Compound  System  Theory  Remark  ²⁹Si principal hyperfine coupling constant (smallest in magnitude) [MHz]  ²⁹Si A-tensor principal component of second-largest magnitude [MHz]  Silicon-29 hyperfine interaction along the principal axis of strongest coupling [MHz]
4H-silicon carbide  oxygen dopant on a carbon site adjacent to a scandium dopant on a silicon site, 4H polytype, charge 0, spin 1/2, on the hexagonal site of C and the quasi-cubic site of Si, about C1 symmetry, nucleus: Si with 4 C at 1.83 to 1.90 Å, 3.06 Å from the atom with the most spin  DFT-HSE06  the isotropic part lacks core polarization  -19.7  -20.2  -22.2